First-principles data

## ScGeTe4 (Cmc21, no. 36)
Meep, on r²SCAN+rVV10 results
248 nm extinction ratio as a wire-grid polarizer: 29.1 dB
transmission of the wire grid at 248 nm: 47 %

## PdCr2O6 (P42/mnm, no. 136)
Meep, on r²SCAN+U results
248 nm extinction ratio as a wire-grid polarizer: 39.0 dB
transmission of the wire grid at 248 nm: 43 %

## spinel ZnRh2O4
Meep, on r²SCAN with the gap of HSE06 results
248 nm extinction ratio as a wire-grid polarizer: 21.7 dB
transmission of the wire grid at 248 nm: 50 %

## Pb3GeO5 (P21, no. 4)
Meep, on r²SCAN+rVV10 with the gap of HSE06 results
248 nm extinction ratio as a wire-grid polarizer: 27.8 dB
transmission of the wire grid at 248 nm: 44 %

## Mn2V3O8 (C2/m)
Meep, on r²SCAN+U with the gap of HSE06 results
248 nm extinction ratio as a wire-grid polarizer: 17.5 dB
transmission of the wire grid at 248 nm: 56 %

## Ti4CO (Imma)
Meep, on r²SCAN results
248 nm extinction ratio as a wire-grid polarizer: 28.9 dB
transmission of the wire grid at 248 nm: 46 %

## MnVO4 (Cmcm, no. 63)
Meep, on r²SCAN with the gap of HSE06 results
248 nm extinction ratio as a wire-grid polarizer: 9.6 dB
transmission of the wire grid at 248 nm: 71 %

## As3Te2 (R-3m, no. 166)
Meep, on r²SCAN+rVV10 results
248 nm extinction ratio as a wire-grid polarizer: 22.6 dB
transmission of the wire grid at 248 nm: 55 %

## Zr2ZnN (P63/mmc)
Meep, on r²SCAN results
248 nm extinction ratio as a wire-grid polarizer: 26.1 dB
transmission of the wire grid at 248 nm: 45 %

## Heusler Co2FeGe (Fm-3m, no. 225)
Meep, on r²SCAN results
248 nm extinction ratio as a wire-grid polarizer: 29.6 dB
transmission of the wire grid at 248 nm: 44 %

## VCo (Fd-3m, no. 227)
Meep, on r²SCAN results
248 nm extinction ratio as a wire-grid polarizer: 27.4 dB
transmission of the wire grid at 248 nm: 57 %

## Ba6Ag2Zn (Fmmm)
Meep, on r²SCAN results
248 nm extinction ratio as a wire-grid polarizer: 9.3 dB
transmission of the wire grid at 248 nm: 33 %